Computed values

ordered W0.6Mo0.4N (Cm), +0.5% biaxial strain in the (100) plane by PBEsol → average DOS within approximately ±0.2 eV of the Fermi level 0.506 states/eV per atom, strain energy 0.942 meV/atom, average in-plane stress (tensile positive) 2.964 GPa
NbWSSe3 (P3m1), +3% biaxial strain in the (0001) plane by PBE+D3(BJ) → cell volume per atom 20.8 Å³ per atom
NaLaFeTaO6 (F-43m) by PBEsol+U → largest atomic spin magnetic moment 4.301 μB
cadmoselite (CdSe) by vdW-DF-C09 (remark: without LO-TO splitting) → highest optical phonon frequency at Γ 196 cm-1
SnGe9 (R3m) by SCAN → cell volume per atom 24.1 Å³ per atom
AgCuCrO3 (Pnna) by PBE+U → ΔE_f -1.24 eV per atom
CsAu3AsCl (P3m1) by HSE06@PBE → computed smallest direct gap 1.266 eV
Ta2O5 (Cmmm) by PBE+rVV10L → direction-averaged hole mass m_h (harmonic mean) 2.156 m_e
SnGe2Se3 (P-3m1) by PBEsol → cell length a 4.019 Å, lattice parameter c 9.886 Å, density 6.015 g/cm3, average nearest-neighbor distance ⟨d_NN⟩ 2.823 Å, minimum first-shell distance around Sn 2.946 Å, longest Sn bond length in the first coordination shell 2.946 Å
WMo2VS8 (Pmm2) by PBEsol → average DOS within approximately ±0.4 eV of the Fermi level 0.243 states/eV per atom
CdZnPF (P-6m2) by LDA → cell volume per atom 17.7 Å³ per atom
SrSc2TiO6 (R32) by BLYP → effective mass of electrons 1.17 m_e